wurtzite AlN in P63mc, interstitial O, charge +1, 1 unpaired electron, no free-carrier scattering, 1e20 defects/cm³ | r²SCAN + T-matrix and Boltzmann transport (remark: this method missed its lab check on dopants that give free carriers; the defect's scattering is probably a little low; leaves out scattering by the defect's spin or reorientation) | lattice thermal conductivity perpendicular to the c axis at room temperature 190 W m-1 K-1 | c-axis lattice thermal conductivity κ_L at room temperature 175 W m-1 K-1
3C-silicon carbide, iron interstitial, neutral, 2 unpaired electrons, 1e20 defects/cm³ | PBEsol (partly with r²SCAN force constants) + T-matrix and Boltzmann transport (remark: the same calculation in r2SCAN missed its lab check; leaves out scattering by the defect's spin or reorientation; may not be converged in the phonon mesh; from a small supercell, whose images affect the defect strongly; the force constants are rough) | phonon thermal conductivity at room temperature including only the defect's force-constant perturbation and not its mass 274 W m-1 K-1
beta-Si3N4 in P63/m, H on N's site, 2c (on the threefold axis) N site, charge +2, no free-carrier scattering, 1e20 defects/cm³, averaged over directions | r²SCAN + T-matrix and Boltzmann transport (remark: this method missed its lab check on dopants that give free carriers; the defect's scattering is probably a little low; this method makes the pure crystal's conductivity far too high; rough, as a distortion around the defect is nearly unstable) | lattice thermal conductivity at room temperature with defect scattering from force-constant changes only 98.7 W m-1 K-1
indium gallium zinc oxide (ZnInGaO₄) in R3m, No. 160, hafnium on the zinc site, ordered model, charge +2, no free-carrier scattering, 1e20 defects/cm³ | HSE06 (partly with r²SCAN force constants) + T-matrix and Boltzmann transport (remark: the same calculation in r2SCAN missed its lab check on dopants that give free carriers; the defect's scattering is probably a little low; the real, disordered material conducts heat much less well) | lattice thermal conductivity perpendicular to the c axis at room temperature 21.5 W m-1 K-1 | c-axis lattice thermal conductivity κ_L at room temperature 16.4 W m-1 K-1
zinc-blende boron nitride, nickel on the boron site, neutral, 3 unpaired electrons, 1e20 defects/cm³ | PBEsol (partly with r²SCAN force constants) + T-matrix and Boltzmann transport (remark: the same calculation in r2SCAN missed its lab check; leaves out scattering by the defect's spin or reorientation; from a small supercell, whose images affect the defect strongly) | κ_ph at room temperature for a 20 nm phonon-boundary scattering length 58.2 W m-1 K-1 | κ_ph at room temperature for a 100 nm phonon-boundary scattering length 143 W m-1 K-1 | κ_ph at room temperature for a 1000 nm phonon-boundary scattering length 246 W m-1 K-1
silicon (Si), copper interstitial, charge +1, no free-carrier scattering, 1e20 defects/cm³ | PBEsol (partly with r²SCAN force constants) + T-matrix and Boltzmann transport (remark: the same calculation in r2SCAN missed its lab check on dopants that give free carriers) | phonon thermal conductivity at room temperature including only the defect's force-constant perturbation and not its mass 99.7 W m-1 K-1
C in Fd-3m, interstitial Zn, neutral | PBEsol (partly with r²SCAN force constants) + T-matrix and Boltzmann transport (remark: the same calculation in r2SCAN missed its lab check; rough, as it's largely extrapolated to long waves; from a small supercell, whose images affect the defect strongly) | phononic thermal conductivity at room temperature with 1 × 10²¹ defects per cubic centimetre 129 W m-1 K-1
gallium(III) nitride (GaN), manganese on the gallium site, charge -1, 5 unpaired electrons, no free-carrier scattering, 1e20 defects/cm³, averaged over directions | r²SCAN + T-matrix and Boltzmann transport (remark: this method missed its lab check on dopants that give free carriers; the defect's scattering is probably a little low; leaves out scattering by the defect's spin or reorientation) | κ_ph at room temperature for a 20 nm phonon-boundary scattering length 18.6 W m-1 K-1 | κ_ph at room temperature for a 100 nm phonon-boundary scattering length 46.6 W m-1 K-1 | κ_ph at room temperature for a 1000 nm phonon-boundary scattering length 99.8 W m-1 K-1